Calculated properties

Mg3 S4 Se2 Zn3 in P3m1, No. 156; MACE-MPA-0 (machine-learned potential); formation energy per atom -1.05 eV atom⁻¹
Ca3 O5 S1 in Imm2, No. 44; MACE-MPA-0 (machine-learned potential); formation energy per atom -2.03 eV atom⁻¹
Mg2 Rh1 in I4/mmm, No. 139; DFT (PBEsol); formation energy per atom -0.37 eV atom⁻¹
RhPt4Pd7 in P-3m1; PET-OMat-S (machine-learned potential); formation energy per atom -0.02 eV atom⁻¹